{"compound": "crystalline InGaZnO4 (R3m) at a substitutional W doping level of 3.1×10²¹/cm³ (Zn-site fraction 25%)", "system": "crystalline, Ga and Zn in distinct layers, ordered neutral dopants, lattice constants fixed at pristine r2SCAN values, dopant site symmetry m, SOC neglected", "method": "TASK on r2SCAN geometries", "remark": "not checked against measurements; another form is close in energy, and other methods may prefer it; its carriers are neither clearly free nor bound; the valence band edge is ill-defined", "mean energy of the third-lowest majority-spin W d level in the conduction band (above the valence band edge) [eV]": 4.53, "bottom of the third-lowest majority-spin W d level in the conduction band (above the valence band edge) [eV]": 4.41, "top of the third-lowest majority-spin W d level in the conduction band (above the valence band edge) [eV]": 4.71, "filling of the third-lowest majority-spin W d level in the conduction band [%]": 0.0, "share on W of the third-lowest majority-spin W d level in the conduction band [%]": 58}